* non-crystalline Ga-Zn oxide of metal composition Ga:Zn = 5:1, Ga atom (bonded to 3 O and 1 H; to 4 O without the defect; 1.74 Å from the defect) at an O vacancy holding one H (charge +1; as H on metal; the missing O was bonded to 2 Ga and 1 Zn; nearest metals Ga at 2.0 Å, Ga at 2.0 Å, Zn at 2.6 Å, Ga at 3.1 Å and Ga at 3.3 Å): LAK on r2SCAN geometries (remark: such values missed their lab check; a learned potential made the glass) NQCC C_Q for Ga-71 26.5 MHz
* non-crystalline Ga-Zn oxide of metal composition Ga:Zn = 1:1, Ga atom (bonded to 4 O at 1.83 to 1.85 Å), pristine, quenched model 8: r2SCAN with semicore states (remark: such values missed their lab check; a learned potential made the glass) NQCC C_Q for Ga-71 -9.4 MHz